Computed values

- InGaAl2N4 in Pm, neutral Al vacancy (site 3 of 4), 32-atom cell: DFT-HSE06 (remark: doubtful: the cell, or its vacuum, may be too small for this result) calculated largest spacing between adjacent energy levels near the Fermi level 1.469 eV, calculated HOMO-LUMO gap 1.469 eV, total magnetization of the cell 1 Bohr magnetons, highest spin magnetic moment among all atomic sites 0.623 Bohr magnetons
- Sc3RhAl3Si2 (scandium rhodium aluminum silicide) in P-62m, (10-10) face, film thickness 22.8 Å: DFT-HSE06 calculated band-gap energy 0.00 eV
- SrIn2I4 in C2/m, Se substituting for I (3-fold site), 1 in 20: BEEF-vdW total magnetization of the cell 1.003 Bohr magnetons, highest spin magnetic moment among all atomic sites 0.241 Bohr magnetons
- HgZn4S2Te3 in Cm, (010) face, film thickness 8.3 Å: DFT-PBEsol E_surf 0.26 J/m²